At the rev-vdW-DF2 level, SiH2Cl2 adsorbed on Si-terminated MnP-type RhSi(011) (axes b < a < c) precovered with 12.6 Si per nm² (1.58 nm² cell) (remark: the search may have missed a lower arrangement of the layer) shows an intramolecular Cl–Si bond length of the adsorbed species of 2.06 angstrom and an intramolecular Si–H bond length of the adsorbed species of 1.48 angstrom.